When TiCu in C2/m, monoclinic is calculated with EAM (force field) (remark: doubtful: it relaxed to a cell whose proportions differ from the given one's by over 8%), the bulk modulus K is 105 GPa.

We ran PBEsol on Sc<sub>2</sub>Pd<sub>3</sub>Al<sub>3</sub> in P-4m2, tetragonal (+2.25% isotropic strain within the (001) plane) and found that its cell length a is 4.002 Å, its unit cell dimension c is 8.179 Å, its crystal density is 6.212 g/cc, its mean nearest-neighbor separation is 2.825 Å, its shortest Sc–X distance (X in the first shell) is 2.821 Å and its largest Sc–ligand distance in the first coordination shell is 2.902 Å.